Calculated properties

AlN (aluminum nitride), Mo_Al, charge -1, spin 2, about C1 symmetry, nucleus: Al with 4 N at 1.86 to 1.91 Å, 3.17 Å from the atom with the most spin; PBEsol on HSE06 geometries (remark: the sign means little, as η is near 1); quadrupole coupling constant C_Q(²⁷Al) -3.27 MHz
corundum (aluminium oxide), Ag_i, charge 0, spin 1/2, about C3 symmetry, nucleus: Al with 3 O at 1.78 Å and 1 Ag at 2.17 Å, with the most spin; hybrid DFT (HSE06) (remark: this charge is never the stable one); quadrupole coupling constant C_Q(²⁷Al) -18.4 MHz; quadrupole asymmetry parameter 0.00; N↑ − N↓ in the atom's Voronoi cell 0.314 electrons; s contribution to the site's PAW-sphere spin magnetisation 0.134 electrons; l = 1 component of the spin population in the atom's PAW sphere 0.091 electrons; d-projected spin magnetization within the atom's PAW sphere 0.005 electrons